First-principles data

ZrSnS4 [Pmc21]
functional: HSE06+D3
volume: 24 Å³/atom

In$_{4}$Ga$_{2}$Te$_{3}$Se$_{3}$ [Cm], 2D slab, 1L
functional: HISS
remark: doubtful
ionization potential (IP): 6.0 eV

ilmenite CdSnO$_{3}$
functional: PBEsol+D3
remark: doubtful: it includes the strain energy of another functional's geometry
formation energy: -1.6 eV per atom

Y$_{6}$Si$_{2}$SbTe$_{3}$ [P-1], germanium incorporated on the silicon sublattice, sublattice concentration 1/6
functional: hybrid DFT (HSE06)
average DOS within approximately ±0.4 eV of the Fermi level: 0.202 states/eV per atom

Mg$_{3}$Y$_{3}$CuSi$_{2}$ [P-62m]
functional: DFT (PBEsol)
formation energy: -0.6 eV per atom

Co$_{2}$AgAl$_{3}$ [P4/mmm], neutral aluminum-on-cobalt antisite, 24-atom supercell
functional: DFT (r2SCAN)
average DOS within approximately ±0.4 eV of the Fermi level: 0.283 states/eV per atom
near-E$_{F}$ spin polarization: 10.25 %
net μ$_{spin}$ per cell: 4.063 μB
largest single-site spin moment (m$_{max}$): 0.826 μB

SrAgCu, slab model of the (11-20) surface, roughly 11 Å in thickness, outermost Ag sites occupied by Au
functional: DFT-LDA
vacuum work function: 3.5 eV

TaPt$_{2}$S$_{3}$Se$_{3}$ [Cm]
functional: r2SCAN+D3(BJ)
volume: 21 Å³/atom

Hf$_{5}$Ti$_{3}$Mo$_{6}$ [Pm]
functional: DFT (r2SCAN)
ρ$_{calc}$: 10.75 g/cm^3
mean nearest-neighbour (NN) spacing: 2.766 Å
cell length a: 7.397 Å
unit-cell parameter b: 4.542 Å
c: 7.931 Å
lattice parameter β (conventional cell): 110.8 deg

TiIr$_{3}$ [P6$_{3}$/mmc]
functional: DFT (PBEsol)
incompressibility: 320 GPa

RhCo$_{2}$Ni$_{3}$Al$_{6}$ [Amm2], iron incorporated on the cobalt sublattice (site 2 of 2), sublattice concentration 1/4
functional: r2SCAN+rVV10
substitution energy: 0.5 eV

NbV$_{4}$Fe$_{5}$ [P4/mmm], cobalt incorporated on the iron sublattice (14-fold site), sublattice concentration 1/20
functional: PET-OMat-S (machine-learned potential)
substitution energy: 0.1 eV